DFT results

Ba1 Ge4 Pd4(1 0 1) surface (I4/m, no. 87), 8.3 Å film by PBEsol → density of states N(E) averaged over approximately EF ± 0.2 eV 0.397 states/eV per atom
UTcC2 (Pnma) by SevenNet-0 (machine-learned potential) → volume per atom 12.3 Å³/atom
Hf2 Pt1 S2 Te4 (Cm, no. 8) by r2SCAN+D3(BJ) → ΔHf -0.94 eV/atom
Ag1 Al3 Ni2(1 1 0) surface (P4/mmm, no. 123), 6.1 Å film by r2SCAN → mean NN distance 2.496 angstrom, film thickness (nucleus to nucleus) 4.262 angstrom, shortest nearest-neighbor distance 2.372 angstrom